First-principles data

With DFT (r2SCAN), we obtain for neutral Va_V in trigonal V2SnO6 [No. 162] (27 atoms per supercell) an average nearest-neighbor outward relaxation at the defect site of 0.083 angstrom and a largest displacement of a host atom of 0.303 angstrom.
With MACE-MPA-0+D3(BJ) (machine-learned potential), we obtain for monoclinic ScBiO4 [No. 13] an average volume per atom of 13.0 Å^3/atom.
Calculations on a (11-20) slab of hexagonal Nb4AlC2As [No. 187] (t_film = 4.8 Å) with HSE12s yield a computed band gap Eg of 0.00 eV.
With r²SCAN+D3(BJ), we obtain for tetragonal Mg2Sc2Ag3Zn [No. 115] an electronic DOS in a window of about ±0.4 eV centered on the Fermi energy of 0.535 states/eV per atom.
With DFT (PBEsol), we obtain for Rh substituting for Ge in cristobalite-like GeSe2 [I-42d] (1 in 10) a unit-cell parameter a of 5.674 angstrom, a length of lattice vector c of 9.698 angstrom, a mean distance between the dopant and its 4 nearest neighbours of 2.342 angstrom and a lattice volume change on a per-atom basis of -2.809 %.
With EAM (force field), we obtain for a (110) slab of tetragonal Cu2Al5 [No. 139] (t_film = 9.9 Å) a specific surface energy of 1.08 J/m2.
Calculations on Cd_La (site 1 of 2) in C-type La2O3 (substituted fraction x = 1/16) with DFT (r2SCAN) yield a unit-cell parameter a of 11.34 angstrom, a mean distance between the dopant and its 6 nearest neighbours of 2.377 angstrom and a lattice volume change on a per-atom basis of -1.148 %.
Calculations on neutral Vac_C (9-fold site) in hexagonal ZrCoC [No. 189] (27 atoms per supercell) with PBEsol+DMFT yield a maximum long-time d-shell magnetic moment in the paramagnetic phase of 0.628 μB and a largest instantaneous d-shell magnetic moment of 1.518 μB.
Calculations on a neutral C interstitial in WPd4 [R-3m] (35-atom cell) with N12 yield an electronic DOS in a window of about ±0.4 eV centered on the Fermi energy of 0.999 states/eV per atom.
Calculations on neutral Li_Cr in tetragonal NaLi2CrO4 [No. 121] (32-atom cell, μi = μi(pure element)) with r²SCAN+rVV10 yield an energy of formation of 7.53 eV.
With hybrid DFT (HSE06), we obtain for a (110) slab of tetragonal Zr4FeCu3 [No. 123] (t_film = 11.3 Å) (remark: doubtful) an electron work function of 3.74 eV.
With hybrid DFT (HSE06), we obtain for Br substituting for Te in Pt2Bi3Te [P-3] (1 in 6) an electronic DOS in a window of about ±0.4 eV centered on the Fermi energy of 0.363 states/eV per atom.
Calculations on a neutral Ag-on-Pd antisite in ScPdAg [Cmcm] (36-atom cell, from the pure elements) with PET-OMAD-S (machine-learned potential) yield an energy of formation of 1.12 eV.
Calculations on a (010) slab of monoclinic La6NO5 [No. 12] (t_film = 5.4 Å) with MACE-MPA-0 (machine-learned potential) yield a specific surface energy of 1.10 J/m2.
Calculations on rhombohedral InGa4As2Sb3 [No. 160] with DFT (PBEsol) yield a formation energy per atom of -0.16 eV per atom.
With HISS, we obtain for Ti_Mn in a sheet of MnAsSe4 (doped with 25% titanium) (remark: doubtful: this k-mesh is coarse for a metal) an electron work function of 5.67 eV.
With PET-OMAD-S (machine-learned potential), we obtain for the (100) surface of Ga2STe2 [Imm2] (8.2 Å film) a specific surface energy of 0.34 J/m2.
With DFT (PBEsol), we obtain for a film, in (001) orientation, of GeTe2 (≈12-Å-thick layer) an ionization energy of 5.12 eV.
With DFT (PBEsol), we obtain for Sn_In in rhombohedral AgInS2 [No. 160] (doped with 14.3% tin) a unit-cell parameter a of 3.818 angstrom, a length of lattice vector c of 20.37 angstrom, a mean distance between the dopant and its 7 nearest neighbours of 2.738 angstrom and a lattice volume change on a per-atom basis of 0.328 %.
Calculations on rhombohedral In5AlAs6 [No. 146] with DFT-LDA yield a computed HOMO-LUMO gap of 0.000 eV.
With hybrid DFT (HSE06), we obtain for the (001) surface of LaPt2Ge [Pnma] (8.8 Å film) an electron work function of 3.24 eV.
Calculations on a (11-20) slab of trigonal Cs2LiCrBr6 [No. 164] (t_film = 11.2 Å) with DFT (PBEsol) yield a net magnetic moment μ of 0.30 μ_B/atom.
With PET-MAD-S 1.6 (machine-learned potential), we obtain for a (010) slab of orthorhombic CdHg2Zn2Se5 [No. 44] (t_film = 4.2 Å) a specific surface energy of 0.27 J/m2.
Calculations on a sheet of UO2F2 [R-3m] (4 layers) with CHGNet 0.3.0+D3(BJ) (machine-learned potential) yield a cleaving energy of 0.13 J/m2.
Calculations on Mg_Li in monoclinic LiO [No. 12] (substituted fraction x = 1/24) with DFT-LDA yield a total spin magnetic moment of the cell of 1 μB and a maximum spin magnetic moment on a single atom of 0.445 μB.
Calculations on neutral Pt_i in tetragonal La2ScPt3Si4 [No. 115] (30-atom cell, μi = μi(pure element)) with DFT (PBEsol) yield an energy of formation of 1.05 eV.
Calculations on a neutral Zn vacancy (site 3 of 3) in Cd5Zn3SSe7 [R3m] (48-atom cell) with DFT (PBEsol) (remark: doubtful) yield a computed maximum gap around the Fermi energy of 0.480 eV.
Calculations on Ge substituting for Sn in Sr4SnO6 [R-3c] (1 in 4) with DFT (r2SCAN) yield a substitutional energy of 0.03 eV.
Calculations on orthorhombic La2WN4 [No. 70] with DFT (PBEsol) yield a formation energy per atom of -1.26 eV per atom.
With revTPSS, we obtain for Cr_Si in eulytite (Bi4Si3O12) (substituted fraction x = 1/6) (remark: doubtful: it includes the strain energy of another functional's geometry) a substitutional energy of 3.78 eV.
With DFT (PBEsol), we obtain for Mo_Ta in cubic TaO [No. 221] (substituted fraction x = 1/12) an electronic DOS in a window of about ±0.4 eV centered on the Fermi energy of 0.330 states/eV per atom, a spin polarization near the Fermi level of -1.30 %, a total spin magnetic moment of the cell of 0.815 μB and a maximum spin magnetic moment on a single atom of 0.505 μB.
With DFT (PBEsol), we obtain for monoclinic CuAg3Cd2Si2Te8 [No. 5] (remark: doubtful: the gap is so narrow that the bands may be inverted) an average electron effective mass of 0.04 m_e.